Calculated properties

We ran r2SCAN + one-dimensional multiphonon theory with HSE06 coupling on Si at the N position (Si_N) in wurtzite gallium mononitride (total magnetic moment 2 μB for q = +1 and 1 μB for q = 0) (remark: one charge is never the lowest (negative U); the same atoms are lower as another defect; the carrier changes its orbital on the way; from an extrapolated curve; other routes probably dominate; such values missed their lab check badly, and real capture can be far faster) and found that its direct multiphonon-emission cross section for conduction-band electron capture at 300 K, q = +1 is 2.1e-22 cm².

We ran r2SCAN + one-dimensional multiphonon theory with HSE06 coupling on Sn on Si's site in β-Si3N4 [P63/m] (net spin 1 μB at charge -1 and 0 μB at charge -2) (remark: one charge is never the lowest (negative U); it has rearranged away from the named sites; one vibration describes it poorly; other routes probably dominate; such values missed their lab check badly, and real capture can be far faster) and found that its direct multiphonon hole capture cross-section at 300 K, charge state -2 is 1.5e-19 cm².

When a missing Ga atom (v_Ga) in indium gallium zinc oxide (InGaZnO₄) [P2/m, No. 10] (no cation disorder, net spin moment per supercell 1 μB in charge state -2 and 0 μB in charge state -3) is calculated with HSE06 + one-dimensional multiphonon theory (remark: one charge is never the lowest (negative U); the same atoms are lower as another defect; the carrier changes its orbital on the way; other routes probably dominate; such values missed their lab check badly, and real capture can be far faster), the direct multiphonon-emission cross section for conduction-band electron capture at 300 K, q = -2 is 3.6e-20 cm², the direct multiphonon-emission cross section for conduction-band electron capture at 150 K, q = -2 is 6.7e-21 cm², the direct multiphonon-emission cross section for conduction-band electron capture at 450 K, q = -2 is 7e-20 cm², the direct multiphonon rate coefficient for electron capture at T = 300 K into the defect with initial charge q = -2 is 8.3e-13 cm³/s and the activation energy of the electron capture cross-section near 300 K, charge state -2 is 0.05 eV.

When the C–vacancy pair (C_Si–v_Si) in c-elemental silicon (total magnetic moment 1 μB for q = +1 and 0 μB for q = 0) is calculated with HSE06 + one-dimensional multiphonon theory (remark: the spin is unsure; may be a broken-symmetry spin state; the carrier changes its orbital on the way; from an extrapolated curve; other routes probably dominate; such values missed their lab check badly, and real capture can be far faster), the direct multiphonon-emission cross section for conduction-band electron capture at 300 K, q = +1 is 2.2e-24 cm², the direct multiphonon-emission cross section for conduction-band electron capture at 450 K, q = +1 is 5.3e-22 cm² and the direct multiphonon rate coefficient for electron capture at T = 300 K into the defect with initial charge q = +1 is 4.6e-17 cm³/s.

We ran DD-r2SCAN + one-dimensional multiphonon theory with HSE06 coupling on a vacancy of C next to a vacancy of Si in 4H-SiC [P63mc] (on the hexagonal site of Si and the quasi-cubic site of C, net spin 2 μB at charge 0 and 1 μB at charge -1, in a metastable form at charge -1) (remark: the spin is unsure; from an extrapolated curve; other routes probably dominate; such values missed their lab check badly, and real capture can be far faster) and found that its direct multiphonon-emission cross section for conduction-band electron capture at 300 K, q = 0 is 1.3e-19 cm².

When Li at the Hf position (Li_Hf) in monoclinic hafnium(IV) oxide (total magnetic moment 1 μB for q = 0 and 0 μB for q = -1) is calculated with HSE06 + one-dimensional multiphonon theory (remark: the host also self-traps holes; from an extrapolated curve; near or past the s-wave limit, so it only shows fast capture; such values missed their lab check badly, and real capture can be far faster), the direct multiphonon hole capture cross-section at 300 K, charge state -1 is 1.3e-12 cm², the direct multiphonon hole capture cross-section at 150 K, charge state -1 is 3e-12 cm², the direct multiphonon hole capture cross-section at 450 K, charge state -1 is 7.7e-13 cm², the direct multiphonon hole capture coefficient at 300 K for the defect in charge state -1 is 8.7e-06 cm³/s and the activation energy of the hole capture cross section near 300 K for charge state -1 is -0.03 eV.

When Ge at the Si position (Ge_Si) in alpha-quartz silicon(IV) oxide [P3₂21, No. 154] (total magnetic moment 0 μB for q = 0 and 1 μB for q = -1) is calculated with HSE06 + one-dimensional multiphonon theory (remark: the same atoms are lower as another defect; one vibration describes it poorly; from an extrapolated curve; such values missed their lab check badly, and real capture can be far faster), the direct multiphonon-emission cross section for conduction-band electron capture at 300 K, q = 0 is 8.4e-20 cm², the direct multiphonon-emission cross section for conduction-band electron capture at 150 K, q = 0 is 2e-24 cm², the direct multiphonon-emission cross section for conduction-band electron capture at 450 K, q = 0 is 5.2e-18 cm², the direct multiphonon rate coefficient for electron capture at T = 300 K into the defect with initial charge q = 0 is 1.4e-12 cm³/s and the activation energy of the electron capture cross-section near 300 K, charge state 0 is 0.31 eV.

We ran r2SCAN + one-dimensional multiphonon theory with HSE06 coupling on the vacancy–H complex (v_O–Hᵢ) in beta-gallium sesquioxide (on O bonded to 3 Ga at 1.91 Å on average, magnetization 1 μB per cell at charge +2 and 0 μB per cell at charge +1, not the lowest-energy form at charge +1) (remark: one charge is never the lowest (negative U); the pair isn't bound at some charges; the host also self-traps holes; from an extrapolated curve; the repulsion is overstated; such values missed their lab check badly, and real capture can be far faster) and found that its direct multiphonon hole capture cross-section at 300 K, charge state +1 is 1.6e-20 cm².